Calculated properties

An O atom (bonded to 2 Ga and 1 Zn; to 2 Ga without the defect; 3.68 Å from the defect) at interstitial H (charge +1; as a hydroxyl; nearest metals Ga at 2.5 Å, In at 2.7 Å, Zn at 2.7 Å, Zn at 2.7 Å and Zn at 2.9 Å) in amorphous In-Ga-Zn-O (In:Ga:Zn = 1:1:2) was studied in LAK on r2SCAN geometries (remark: such values missed their lab check; a learned potential made the glass), where its quadrupole coupling C_Q of ¹⁷O equals 5.31 MHz.